Simulation summary

| Formula | Space group | Functional | Result |
|---|---|---|---|
| SrCo2In9 | P6/mmm | DFT-r2SCAN | width of the hyperbolic region 0.00 eV; ⟨ε2^inter⟩ (800–2500 nm) 40 |
| SrTi11O20 | P-1, no. 2 | r2SCAN+U | B/G ratio 1.97; longitudinal sound velocity vL 7.65 km/s; transverse elastic wave velocity vt 4.21 km/s; mean sound speed 4.69 km/s; Debye temperature 625 K; minimum lattice thermal conductivity κ_min 1.8 W m⁻¹ K⁻¹ |
| ZrCo4Pt | F-43m | DFT-r2SCAN | main component Vzz of the EFG tensor at Zr 0.00 ×10²¹ V/m²; main component Vzz of the EFG tensor at Co -3.85 ×10²¹ V/m²; EFG asymmetry parameter η at the Co site 0.00; Co quadrupolar coupling magnitude 39.1 MHz; highest nuclear quadrupole resonance frequency of cobalt 8.39 MHz; main component Vzz of the EFG tensor at Pt 0.00 ×10²¹ V/m² |
| La2N2Te | C2/c, no. 15 | DFT-r2SCAN | 5d orbital population per La atom (occupied states) 1.7; occupied La 5d band center relative to the valence band maximum -3.42 eV; 4f orbital population per La atom (occupied states) 0.3; occupied La 4f band center relative to the valence band maximum -1.94 eV; 2p orbital population per N atom (occupied states) 3.6; occupied N 2p band center relative to the valence band maximum -4.43 eV |
| Ag2SeO3 | P21/c, no. 14 | DFT-r2SCAN | ΔE(VB1–VB2) 0.00 eV |
| Ga2BiSb | P-4m2 | DFT-HSE06 | calculated electronic band gap 0.00 eV |
| EuClF | P4/nmm | DFT-r2SCAN | elastic constant C11 92.6 GPa; elastic constant C12 32.8 GPa; elastic constant C13 43.2 GPa; elastic constant C33 80.4 GPa; elastic constant C44 30.6 GPa; elastic constant C66 32.5 GPa |
| CoAlTeO6 | C2/c | r2SCAN+U | ⟨q_Bader⟩(Co) 1.84 e; ⟨q_Bader⟩(Al) 2.59 e; ⟨q_Bader⟩(Te) 3.45 e; ⟨q_Bader⟩(O) -1.31 e |
| NaCaTaO4 | Cmcm, no. 63 | DFT-r2SCAN | V/N 15.1 Å^3/atom |
| PrPd2Si2 | I4/mmm, no. 139 | DFT-r2SCAN | shortest Si–Si bond length 2.40 angstrom; shortest Pd–Si distance 2.48 angstrom; shortest Pr–Si distance 3.23 angstrom |
| LaPdAuSn | P-3m1, no. 164 | DFT-r2SCAN | average QTAIM atomic volume of La 21.4 Å³; average QTAIM atomic volume of Pd 21.2 Å³; average QTAIM atomic volume of Au 25.7 Å³; average QTAIM atomic volume of Sn 24.4 Å³ |
| Rb2TlGa3F12 | R-3m | DFT-r2SCAN | 4s orbital population per Ga atom (occupied states) 0.4; occupied Ga 4s band center relative to the valence band maximum -6.80 eV; 4p orbital population per Ga atom (occupied states) 0.6; occupied Ga 4p band center relative to the valence band maximum -4.80 eV; 2p orbital population per F atom (occupied states) 5.6; occupied F 2p band center relative to the valence band maximum -3.19 eV |
| Y2Ir5InB2 | P4/mbm, no. 127 | DFT-r2SCAN | ε′(633 nm) 6.7; optical dielectric constant (imaginary part, 633 nm) 22 |
| BaZnH4 | I41/amd, no. 141 | DFT-r2SCAN | shortest Zn–H distance 1.63 angstrom; shortest Ba–H distance 2.68 angstrom |
| Ti4AlC3 | P63/mmc, no. 194 | DFT-r2SCAN | ⟨q_Bader⟩(Ti) 1.63 e; ⟨q_Bader⟩(Al) -0.80 e; ⟨q_Bader⟩(C) -1.90 e |
| Ca2Cu4SnAs3 | P-4m2, no. 115 | DFT-r2SCAN | ε′(633 nm) 6.0; optical dielectric constant (imaginary part, 633 nm) 8.0 |
| TlPbAs3S6 | Fdd2, no. 43 | DFT-HSE06 | calculated min. direct gap 2.46 eV; calculated energy gap including spin-orbit interaction 2.21 eV; calculated minimum vertical band gap in the presence of SOC 2.21 eV |
| CePaN2 | R-3m | DFT-HSE06 | calculated electronic band gap 0.00 eV |
| CH10BN3 | I41/amd, no. 141 | r2SCAN+rVV10 | energy above the ground-state hull 251 meV/atom; E_coh per atom 3.67 eV atom⁻¹; crystallographic density Dx 0.99 g/cc |
| Sr2FeO3I | P4/nmm, no. 129 | r2SCAN+U+rVV10 | ⟨q_Bader⟩(Sr) 1.57 e; ⟨q_Bader⟩(Fe) 1.78 e; ⟨q_Bader⟩(O) -1.39 e; ⟨q_Bader⟩(I) -0.74 e |
| Ca2NbPt3Si4 | P-4m2, no. 115 | DFT-r2SCAN | abs. cross section per particle volume (small sphere in water, 400–700 nm) 20 μm²/μm³; abs. cross section per particle volume (small sphere in water, 700–1350 nm) 5.3 μm²/μm³ |
| CrSb2S4Br | C2/m, no. 12 | r2SCAN+rVV10 | electron effective mass me* along the b direction 1.1 m0; electron effective mass in a direction tilted 14 degrees from the perpendicular to the ab plane 1.3 m0; electron m* at 14° relative to the a axis 2.3 m0 |
| Ag4OF2 | I4/mmm, no. 139 | DFT-r2SCAN | formation energy per atom -0.66 eV atom⁻¹ |
| ZnPdRh2O6 | Cmmm, no. 65 | DFT-r2SCAN | bare Drude plasma energy 1.80 eV; smallest eigenvalue of the unscreened plasma frequency tensor 1.39 eV; lowest plasmon energy ħω_pl 9.80 eV; solar absorptivity of the opaque material 69 %; T_vis of a 10 nm film 56 %; width of the hyperbolic region 0.00 eV |
| KSrBi | Pnma | r2SCAN shifted to the HSE06 gap with spin–orbit coupling | calculated absorption onset relative to the band gap 0.16 eV; E_onset (direct absorption, α = 10/μm) 2.00 eV; α at 589 nm (direct transitions only) 14 per μm; ideal solar cell efficiency for a 0.5 μm thick absorber with direct absorption only 26.7 % |
| KGaCl3 | P21/c | r2SCAN+rVV10 shifted to the HSE06 gap | E_onset (direct absorption, α = 1/μm) 5.33 eV; calculated absorption onset relative to the band gap 0.07 eV; E_onset (direct absorption, α = 10/μm) 5.33 eV; α at 589 nm (direct transitions only) 0.00 per μm; ideal solar cell efficiency for a 0.5 μm thick absorber with direct absorption only 0.0 % |
| SrIrAl4 | Cmcm, no. 63 | DFT-r2SCAN | 5d orbital population per Ir atom (occupied states) 8.3; mean energy of the filled iridium 5d states measured from the Fermi level -3.08 eV; 3p orbital population per Al atom (occupied states) 2.2; mean energy of the filled aluminum 3p states measured from the Fermi level -2.87 eV |
| Ru5Ir | P-62m, no. 189 | DFT-r2SCAN | modulus of elasticity in shear 207 GPa; tensile modulus 519 GPa; Poisson's ratio 0.25; crystallographic density Dx 14.2 g/cc; inverse volume compressibility 348 GPa; elastic anisotropy index Aᵁ 0.05 |
| Cs2CeNp2S6 | C2/m, no. 12 | r2SCAN+rVV10 | electron effective mass me* along the b direction 8.0 m0; electron effective mass along [100] 15 m0 |
| Li3PuAs2 | P-3m1, no. 164 | DFT-HSE06 | calculated single-spin-channel band gap 1.48 eV |
| CaCr(CO3)2 | P-1 | r2SCAN+U | main component Vzz of the EFG tensor at Ca -2.16 ×10²¹ V/m²; EFG asymmetry parameter η at the Ca site 0.68; Ca quadrupolar coupling magnitude 2.13 MHz; highest nuclear quadrupole resonance frequency of calcium 0.433 MHz; main component Vzz of the EFG tensor at Cr -4.25 ×10²¹ V/m²; EFG asymmetry parameter η at the Cr site 0.11 |
| Na2Ag2HgCl6 | C2/m | r2SCAN+rVV10 | V/N 22.9 Å^3/atom |